Crystal & Symmetry & Case & Method & Result \\
\hline
Pd$_8$InBi$_2$ & Immm, orthorhombic & - & r2SCAN & modulus of rigidity 38 GPa; modulus of elasticity in tension 103 GPa \\
HfPtAl & P-62m & (11-20) surface & r2SCAN & surface energy per unit area 2.00 J/m² \\
AlSiCN(130) surface & Pmn2$_1$, orthorhombic & - & r2SCAN+rVV10 & surface energy per unit area 2.77 J/m² \\
ScGaO$_3$ & R-3, rhombohedral & - & r2SCAN & ΔH$_f$ -2.92 eV atom⁻¹ \\